According to LDA, CNTi2 (Pmm2) ((100) biaxial strain, ε = +2.4%) has a DOS within ~0.2 eV of EF of 0.771 states/eV per atom and a mean Fermi velocity ⟨vF⟩ of 2.135 10⁵ m/s.